Task: estimate the CHGNet 0.3.0+D3(BJ) (machine-learned potential) result for ZrSe2 (P-3m1).
Answer: lowest ω_opt(Γ) (< 0 if imaginary) 114.3 cm^-1

Task: estimate the PET-OMAD-S (machine-learned potential) result for Al2CS (R3m) (+2% [11-20] uniaxial strain).
Answer: lowest ω_opt(Γ) (< 0 if imaginary) 139.9 cm^-1

Q: What does WC give for cubic CsF3Pb (Pm-3m) (biaxially strained by +1% in the (001) plane)?
A: The lowest ω_opt(Γ) (< 0 if imaginary) is -47.77 cm^-1.

Q: What does SevenNet-0 (machine-learned potential) give for Ag3Zn3CdSn (Pmm2)?
A: The lowest ω_opt(Γ) (< 0 if imaginary) is 18.14 cm^-1.

Task: estimate the PET-OMAD-S+D3(BJ) (machine-learned potential) result for ZrRuN2 (R-3m).
Answer: lowest ω_opt(Γ) (< 0 if imaginary) 154.8 cm^-1

Q: What does SevenNet-l3i5 (machine-learned potential) give for C2SiTi (P63mc) (-1.5% [1-100] uniaxial strain)?
A: The lowest ω_opt(Γ) (< 0 if imaginary) is 84.19 cm^-1.

Task: estimate the DFT (PBEsol) result for N2Rb (I4/mmm) (biaxially strained by -1.5% in the (100) plane).
Answer: lowest ω_opt(Γ) (< 0 if imaginary) 160.6 cm^-1

Task: estimate the MACE-MPA-0+D3(BJ) (machine-learned potential) result for BiCaMg2P (P3m1) (biaxially strained by +3.6% in the (11-20) plane, cell otherwise fixed).
Answer: lowest ω_opt(Γ) (< 0 if imaginary) 93.10 cm^-1

Task: estimate the MACE-MPA-0 (machine-learned potential) result for Sc2WN2O2 (P-6m2).
Answer: lowest ω_opt(Γ) (< 0 if imaginary) -269.2 cm^-1

Q: What does DFT (PBE) give for a sheet of Se2W?
A: The lowest ω_opt(Γ) (< 0 if imaginary) is 162.0 cm^-1.

Task: estimate the MACE-MPA-0 (machine-learned potential) result for GeHfO4 (Pmn21).
Answer: lowest ω_opt(Γ) (< 0 if imaginary) 56.88 cm^-1

Task: estimate the DFT-LDA result for AlCdInO4 (R3m).
Answer: lowest ω_opt(Γ) (< 0 if imaginary) 68.61 cm^-1

Q: What does PET-MAD-S 1.6 (machine-learned potential) give for Hf2ZrVSi4 (Pmm2)?
A: The lowest ω_opt(Γ) (< 0 if imaginary) is -40.84 cm^-1.

Q: What does MACE-MPA-0+D3(BJ) (machine-learned potential) give for tetradymite-type Sb2SeTe2 (biaxially strained by +3% in the (0001) plane, cell otherwise fixed)?
A: The lowest ω_opt(Γ) (< 0 if imaginary) is 49.42 cm^-1.

Task: estimate the DFT (PBEsol) result for wurtzite InP (P63mc) (+1.5% [0001] uniaxial strain).
Answer: lowest ω_opt(Γ) (< 0 if imaginary) 51.87 cm^-1

Q: What does DFT (PBE) give for a sheet of ordered In0.5Ga0.5S (at the lattice parameters of InGaSe2)?
A: The lowest ω_opt(Γ) (< 0 if imaginary) is 53.40 cm^-1.

Q: What does PET-OMat-S (machine-learned potential) give for Ag3Cu11Ni2 (P3m1)?
A: The lowest ω_opt(Γ) (< 0 if imaginary) is 18.87 cm^-1.

Q: What does PET-OMAD-S (machine-learned potential) give for BC3Mo6 (Amm2)?
A: The lowest ω_opt(Γ) (< 0 if imaginary) is 111.1 cm^-1.

Q: What does PET-MAD-S 1.6 (machine-learned potential) give for Br2KPSn (P-6m2)?
A: The lowest ω_opt(Γ) (< 0 if imaginary) is -213.5 cm^-1.

Q: What does MACE-MPA-0 (machine-learned potential) give for ordered Ta0.25Nb0.75Sb (Pmm2)?
A: The lowest ω_opt(Γ) (< 0 if imaginary) is 58.60 cm^-1.

Q: What does DFT (PBEsol) give for ordered Hg0.25Cd0.75S0.5Se0.5 (P3m1) (biaxially strained by +1% in the (0001) plane)?
A: The lowest ω_opt(Γ) (< 0 if imaginary) is 22.64 cm^-1.

Task: estimate the DFT (PBEsol) result for CaF3K (Pm-3m).
Answer: lowest ω_opt(Γ) (< 0 if imaginary) -50.36 cm^-1

Task: estimate the MACE-MPA-0 (machine-learned potential) result for In4PAsSb2 (I-4).
Answer: lowest ω_opt(Γ) (< 0 if imaginary) 45.80 cm^-1

Task: estimate the PET-OMat-S (machine-learned potential) result for Co4N4Os (P-43m).
Answer: lowest ω_opt(Γ) (< 0 if imaginary) 63.00 cm^-1